Simulation summary

Calculations on substitutional Zr on the Si sublattice at an anti-phase boundary on (110) in SiC (space group F-43m) (after sliding sideways from the ideal structure, charge 0) with PBEsol on r2SCAN geometries (remark: not checked against measurements; the reference site may not be converged) yield a segregation energy (on the site nearest the fault plane, negative if bound) of 0.124 eV and a segregation energy (on the lowest site near the fault, negative if bound) of -0.584 eV.
Calculations on Be solute atom at an Ru lattice site, coherent TB on (111), in Ru (space group Fm-3m) with r2SCAN meta-GGA (remark: not checked against measurements; the reference site may not be converged) yield a segregation energy (on the site nearest the fault plane, negative if bound) of -0.061 eV and a segregation energy (on the lowest site near the fault, negative if bound) of -0.075 eV.